DFT results

GaAl2B2As5 (space group Imm2) by PET-OMAD-S (machine-learned potential) (remark: without LO-TO splitting) → highest zone-center phonon frequency 611 cm⁻¹
PdCuSc₂ (space group Fm3̄m) by AM05 (remark: without LO-TO splitting) → highest zone-center phonon frequency 251 cm⁻¹